PdGe (palladium germanide) in P2_13, no. 198 (pressure: 15 GPa) was studied in HSE12s, where its lowest optical-branch frequency at the BZ center (negative for an imaginary mode) equals 66.21 cm-1.